At the MACE-MPA-0 (machine-learned potential) level, tetragonal AgCuZn2 [#123] (+1.5% uniaxial strain along [110]) shows an elastic strain energy of 0.480 meV per atom and a stress along the uniaxial loading direction (positive for tension) of 0.737 GPa.
According to PBE, a sheet of CuAlI4 (+0.5% biaxial strain in its plane) has a CBM depth below vacuum of 4.22 eV.